Simulation summary

[MACE-MPA-0 (machine-learned potential)] trinickel nitride [No. 182]: ΔHf = 0.00 eV atom⁻¹
[PBEsol] HfCo2 [No. 227], Co_{Hf} (q = 0), 24-atom host supercell, Hf-rich regime: E_f = 1.75 eV